First-principles data

formula, symmetry, theory, formation enthalpy [eV per atom], experiment
CdAu8, I4/mmm, DFT-r2SCAN, -0.1, -
alpha-MnTe, P63/mmc, DFT-r2SCAN, -0.6, "formation enthalpy = -26.6 kcal/mol (298 K, calorimetry)"
LiAlGeS4, I-4, DFT-r2SCAN, -1.0, -
Cu3SiO4, P4/n, r2SCAN+U+rVV10, -1.4, -
ZrFe4As2, Pnnm, DFT-r2SCAN, -0.4, -
InTeS, P2_1/c, r2SCAN+rVV10, -0.5, -
Ce2Ca2H9, I4/mmm, DFT-r2SCAN, -0.7, -
CoP, Pnma, DFT-r2SCAN, -0.5, formation enthalpy = -35 kcal/mol (298 K)
AlKRb2O3, Cmme, DFT-r2SCAN, -2.1, -
orthorhombic Sr2Ge, Pnma, DFT-r2SCAN, -0.7, -
RbK(OH)2, P21, r2SCAN+rVV10, -1.5, -
MnNb8, I4/mmm, DFT-r2SCAN, 0.0, -
lutetium chromite, Pnma, DFT-r2SCAN, -3.2, -
CoBa2Ge2O7, C2/c, r2SCAN+U, -2.4, -
IrIn5, Pmma, r2SCAN+rVV10, -0.2, -
GaTa2N, P6_3/mmc, DFT-r2SCAN, -0.7, -
MgCoGa2, P21/c, DFT-r2SCAN, -0.2, -
AlInO3, P6_3/mmc, DFT-r2SCAN, -2.6, -
SnZnLa, P6_3/mmc, DFT-r2SCAN, -0.8, -
WSi, P2_13, DFT-r2SCAN, -0.2, -
Co4YB, P6/mmm, DFT-PBEsol, -0.3, -
LiMnC2O6, P-1, DFT-r2SCAN, -1.8, -
CdEu3O, Pm-3m, DFT-r2SCAN, -1.4, -
chromous orthosilicate, Fddd, r2SCANh, -2.5, -
FeNa2RbO3, Pnma, r2SCAN+U, -1.7, -
CoCu2O4, C2/m, DFT-r2SCAN, -0.8, -
InBiO2, P6_3/mmc, r2SCAN+rVV10, -1.4, -
Ni2ZnO4, I4_1/a, DFT-r2SCAN, -1.3, -
Zr5CuSn3, P63/mcm, DFT-r2SCAN, -0.6, -
Ti2Si2O7, C2/m, DFT-r2SCAN, -3.0, -
W3CaO9, Cmcm, DFT-r2SCAN, -2.4, -
CrVO4-type VPO4, Cmcm, r2SCAN+U+rVV10, -2.6, -